* Si2H2Cl4 in P21/c: PBEsol+D3 (remark: doubtful) direction-averaged hole mass mh (harmonic mean) 2.071 m0
* WMo3Se8 in P-6m2, -2% biaxial strain in the (0001) plane: r2SCAN+D3(BJ) direction-averaged hole mass mh (harmonic mean) 1.100 m0
* Ga2AlPAs2 in Imm2, #44: r2SCAN direction-averaged hole mass mh (harmonic mean) 0.207 m0
* Rb2Na3Br5 in C2/m, +1% uniaxial strain along [001]: PBEsol direction-averaged hole mass mh (harmonic mean) 1.257 m0, strain energy 0.154 meV atom⁻¹, applied uniaxial stress (σ > 0 for tension) 0.203 GPa
* CdBH5 in C2/c, #15, -1.5% biaxial strain in the (001) plane, other dimensions held: r2SCAN direction-averaged hole mass mh (harmonic mean) 0.895 m0
* Si6H16O4P2 in P-1: r2SCAN+D3(BJ) direction-averaged hole mass mh (harmonic mean) 1.827 m0
* SrPtCl6 in R-3m: PBEsol (remark: doubtful) direction-averaged hole mass mh (harmonic mean) 2.834 m0
* AgAuZnSiS4 in I-4, #82, +1% biaxial strain in the (001) plane: PBEsol (remark: doubtful) direction-averaged hole mass mh (harmonic mean) 0.337 m0
* Tl2Cu2ZrSe4 in C2/m: r2SCAN (remark: doubtful: the gap is so narrow that the bands may be inverted) direction-averaged hole mass mh (harmonic mean) 0.630 m0
* RbCdCl2Br in P4/mmm: EV93 direction-averaged hole mass mh (harmonic mean) 0.624 m0
* BaCa5ZrO8 in Immm: PBEsol (remark: doubtful) direction-averaged hole mass mh (harmonic mean) 0.958 m0
* CsBaP in P4/nmm, #129: LDA direction-averaged hole mass mh (harmonic mean) 0.853 m0, shear modulus (VRH average) 5.92 GPa, polycrystalline Young's modulus (Hill) 16.02 GPa, elastic stiffness c11 30.35 GPa, elastic stiffness c12 6.32 GPa